{"compound": "the gas-phase dissociation GaCl2(NMe3)⁻ → GaCl(NMe3)⁻ + Cl", "method": "ωB97M-V//ωB97X-D3(BJ)", "remark": "not checked against measurements", "dissociation energy at 0 K [eV]": 5.05}
{"compound": "gas-phase reaction NiBr⁻ → Ni⁻ + Br", "method": "ωB97M-V//ωB97X-D3(BJ)", "remark": "not checked against measurements; includes a large, rough spin-orbit shift; the double hybrid and the other functionals disagree; a ground state's spin is unsure", "dissociation energy at 0 K [eV]": 3.74}
{"compound": "the gas-phase dissociation As(SH)2⁻ → As(SH)⁻ + SH", "method": "ωB97M-V//ωB97X-D3(BJ)", "remark": "not checked against measurements", "dissociation energy at 0 K [eV]": 2.97}
{"compound": "gas-phase dissociation MoO(NMe2)2⁺ → MoO(NMe2)⁺ + NMe2", "method": "ωB97M-V//ωB97X-D3(BJ)", "remark": "not checked against measurements", "dissociation energy at 0 K [eV]": 4.05}